With PET-OMat-S (machine-learned potential), we obtain for Sn6Ge14As [Cm] (near pair) a defect–defect interaction energy (negative if attractive) of 0.278 eV.
Calculations on SnPt11Al4 [Pm] (pair in the far arrangement) with HSE06 (remark: doubtful: it includes the strain energy of another functional's geometry) yield a defect–defect interaction energy (negative if attractive) of 0.595 eV.
Calculations on Ta9As2Te16 [P1] (near pair) with rVV10 (remark: doubtful: the cells may differ in a second way, such as a distortion that only some of them made, so their differences needn't come from the stated change) yield a defect–defect interaction energy (negative if attractive) of 0.144 eV.
Calculations on Sn3InGe11C3 [P1] (dopant pair: middle) with r2SCAN (remark: doubtful: the cells may differ in a second way, such as a distortion that only some of them made, so their differences needn't come from the stated change) yield a defect–defect interaction energy (negative if attractive) of -1.016 eV.
With rVV10, we obtain for CdIn7Se8 [Cm] (pair in the far arrangement) a defect–defect interaction energy (negative if attractive) of 0.050 eV.
Calculations on Ga8PGeAs5Sb [P1] (dopant pair: middle) with PBEsol (remark: doubtful: the reference from which the result counts may be unsound) yield a defect–defect interaction energy (negative if attractive) of 0.055 eV.
Calculations on Sc4Nb6Ge5As [Cm] (near pair) with PET-OMAD-S (machine-learned potential) yield a defect–defect interaction energy (negative if attractive) of -0.107 eV.
Calculations on La3Zn8GaIn3 [P-1] (dopant pair: middle) with MACE-MPA-0 (machine-learned potential) yield a defect–defect interaction energy (negative if attractive) of 0.000 eV.
Calculations on Rb2K4Tl2SeCl7 [C2/m] (close pair) with Hartree-Fock (remark: doubtful: it includes the strain energy of another functional's geometry) yield a defect–defect interaction energy (negative if attractive) of 0.758 eV.
Calculations on Hf7NbRh2Zn2 [Cm] (close pair) with HSE06 (remark: doubtful: it includes the strain energy of another functional's geometry) yield a defect–defect interaction energy (negative if attractive) of -0.140 eV.
Calculations on Pd8PtTe6 [P1] (far pair) with OFR2 (remark: doubtful: it includes the strain energy of another functional's geometry) yield a defect–defect interaction energy (negative if attractive) of 0.089 eV.
With SOGGA11, we obtain for Ca2In4O7N [P1] (far pair) (remark: doubtful: it includes the strain energy of another functional's geometry) a defect–defect interaction energy (negative if attractive) of -0.026 eV.